Calculated properties

* C2N2Te3 [Pnma], +2.4% biaxial strain in the (100) plane: r2SCAN+D3(BJ) longest Te bond length in the first coordination shell 2.735 Å, εzz (z normal to the (100) plane) -1.752 %
* Sc4Pt3Zn [P4/mmm]: PBEsol bulk elastic modulus 129 GPa
* In3Ga5P6As2 [R3m]: HSE06 theoretical lowest direct band-gap energy E_dir 1.103 eV
* Ag2CdSiSe2Te2 [C2]: MACE-MPA-0 (machine-learned potential) (remark: without LO-TO splitting) highest optical phonon frequency at Γ 340 1/cm
* C6H6N2O2S [P-1]: SG4 theoretical bandgap energy 2.67 eV
* Ni3RhPt2 [P3m1]: MACE-MPA-0 (machine-learned potential) (remark: without LO-TO splitting) highest optical phonon frequency at Γ 263 1/cm
* KBaBi [F-43m]: LDA (remark: doubtful) mean electronic dielectric constant ε∞ 6.908, n∞ (orientational average) 2.628
* TlAgCdS2 [P2/c]: GW (G0W0@r2SCAN) theoretical bandgap energy 1.73 eV
* RhAl2 [Fm-3m]: r2SCAN theoretical bandgap energy 0.00 eV
* RaAs2O6 [P-31m], +0.8% [1-100] uniaxial strain: PBEsol (remark: doubtful) directionally averaged hole effective mass (harmonic mean) 2.128 m_0
* SrAgTeF [P4/nmm]: r2SCAN single-crystal elastic constant C33 61.23 GPa, single-crystal elastic constant C44 26.41 GPa, Voigt-Reuss-Hill Poisson ratio ν_VRH 0.305, isotropic aggregate VP 3.643 km s⁻¹, transverse wave speed cT in a polycrystalline solid 1.930 km s⁻¹, θD from the mean sound velocity 226.6 K
* Sc5Pt4Li [P4/mmm]: PBEsol volume per atom 17.8 A^3/atom